Calculations on molybdenum ditelluride in R3m (temperature: 900, bands: hse06, doping: 21) with r2SCAN's bands fitted to HSE06's (with spin-orbit coupling) yield a bandgap of the input band structure (HSE06 with spin-orbit coupling, negative if the bands overlap) of 0.87 eV.

With r2SCAN's bands fitted to HSE06's (with spin-orbit coupling), we obtain for MgBeSn₂P₄ in I4̄ (temperature: 600, bands: hse06, doping: 19) a bandgap of the input band structure (HSE06 with spin-orbit coupling, negative if the bands overlap) of 1.86 eV.

Calculations on zinc-blende GeSi in F-43m (temperature: 600, bands: hse06, doping: 19) with r2SCAN's bands fitted to HSE06's (with spin-orbit coupling) yield a bandgap of the input band structure (HSE06 with spin-orbit coupling, negative if the bands overlap) of 1.04 eV.

With r2SCAN's bands fitted to HSE06's (with spin-orbit coupling), we obtain for HgAs₂ in P6₃/mmc a bandgap of the input band structure (HSE06 with spin-orbit coupling, negative if the bands overlap) of -0.30 eV.

Calculations on BiSb3Te6 in R3m (temperature: 300, bands: hse06, doping: 19) with r2SCAN's bands fitted to HSE06's (with spin-orbit coupling) yield a bandgap of the input band structure (HSE06 with spin-orbit coupling, negative if the bands overlap) of 0.11 eV.

With r2SCAN's bands fitted to HSE06's (with spin-orbit coupling), we obtain for Bi₄Te₃Se₃ in R3m (temperature: 600, bands: hse06, doping: 20) a bandgap of the input band structure (HSE06 with spin-orbit coupling, negative if the bands overlap) of 0.11 eV.

With r2SCAN's bands fitted to HSE06's (with spin-orbit coupling), we obtain for CuSbS in Pnma (temperature: 300, bands: hse06, doping: 19) a bandgap of the input band structure (HSE06 with spin-orbit coupling, negative if the bands overlap) of 0.66 eV.

Calculations on Bi₂SnTe₄ in R3̄m (temperature: 600, bands: hse06, doping: 20) with r2SCAN's bands fitted to HSE06's (with spin-orbit coupling) yield a bandgap of the input band structure (HSE06 with spin-orbit coupling, negative if the bands overlap) of 0.06 eV.

With r2SCAN's bands fitted to HSE06's (with spin-orbit coupling), we obtain for Ba₄ZrO₆ in R3̄c (temperature: 900, bands: hse06, doping: 19) a bandgap of the input band structure (HSE06 with spin-orbit coupling, negative if the bands overlap) of 4.58 eV.

Calculations on ZnGa₂GeN₄ in I4̄2m (temperature: 600, bands: hse06, doping: 19) with r2SCAN's bands fitted to HSE06's (with spin-orbit coupling) yield a bandgap of the input band structure (HSE06 with spin-orbit coupling, negative if the bands overlap) of 3.00 eV.

Calculations on In₄(P₂S₆)₃ in P2₁/c (temperature: 900, bands: hse06, doping: 19) with r2SCAN's bands fitted to HSE06's (with spin-orbit coupling) yield a bandgap of the input band structure (HSE06 with spin-orbit coupling, negative if the bands overlap) of 2.54 eV.

With r2SCAN's bands fitted to HSE06's (with spin-orbit coupling), we obtain for Ba₃W₂O₉ in R3̄c (temperature: 900, bands: hse06, doping: 19) a bandgap of the input band structure (HSE06 with spin-orbit coupling, negative if the bands overlap) of 4.98 eV.

Calculations on ScInSe2 in R-3m (temperature: 600, bands: hse06, doping: 19) with r2SCAN's bands fitted to HSE06's (with spin-orbit coupling) yield a bandgap of the input band structure (HSE06 with spin-orbit coupling, negative if the bands overlap) of 0.44 eV.

Calculations on Cu₂CdGeTeS₃ in Cm (temperature: 600, bands: hse06, doping: 19) with r2SCAN's bands fitted to HSE06's (with spin-orbit coupling) yield a bandgap of the input band structure (HSE06 with spin-orbit coupling, negative if the bands overlap) of 1.21 eV.

Calculations on ZnBeSe₂ in I4̄2d (temperature: 900, bands: hse06, doping: 19) with r2SCAN's bands fitted to HSE06's (with spin-orbit coupling) yield a bandgap of the input band structure (HSE06 with spin-orbit coupling, negative if the bands overlap) of 3.44 eV.

Calculations on RhSnS in P2₁/c (temperature: 600, bands: hse06, doping: 19) with r2SCAN's bands fitted to HSE06's (with spin-orbit coupling) yield a bandgap of the input band structure (HSE06 with spin-orbit coupling, negative if the bands overlap) of 0.54 eV.